Calculated properties

According to hybrid DFT (HSE06), interstitial oxygen near the interface between amorphous HfO2 and the underlying amorphous InGa3Zn2O8 (distance to interface 1 = 0.7 Å, in a-HfO2, CN(O) = 1 at q = +2, CN(Hf) = 2 and CN(Zn) = 2 at q = -2) (remark: one site in one model; a metastable level; includes a wider rearrangement of the stack; this method missed its lab check) has a -1/-2 trap level above the valence band edge of amorphous InGa3Zn2O8 of 1.54 eV, a thermodynamic transition level (-1/-2), energy below the conduction band minimum of amorphous InGa3Zn2O8 of 1.32 eV, a -1/-2 trap level above the valence band edge of amorphous HfO2 of 0.99 eV and a thermodynamic transition level (-1/-2), energy below the conduction band minimum of amorphous HfO2 of 4.57 eV.
According to TASK, N-on-O substitutional defect near the amorphous Al2O3/amorphous InGa3Zn2O8 heterointerface (site with 2 Ga and 1 In neighbors in amorphous InGa3Zn2O8, 1.1 Å away from interface 1) (remark: one site in one model; a metastable level in HSE06; the glass itself may hold the carrier; the same calculation in HSE06 missed its lab check) has a 0/-1 trap level above the valence band edge of amorphous InGa3Zn2O8 of 0.56 eV.